DFT results

Crystal	Space group	Case	Theory	Result
Nb2Pt3S8Se2	P-3m1	neutral V(Se) defect, 45-atom supercell	rVV10	average outward breathing displacement of the defect's nearest neighbours -0.073 angstrom; maximum atomic displacement in the host lattice 0.290 angstrom
Ta4Nb2VC7	R3m	-	DFT (PBEsol)	DOS near E_F (about ±0.4 eV) 0.368 states/eV per atom